At the r2SCAN level, the (100) surface of Ti3NbC4 [Pm-3m] shows a γ_surf of 1.69 J/m2.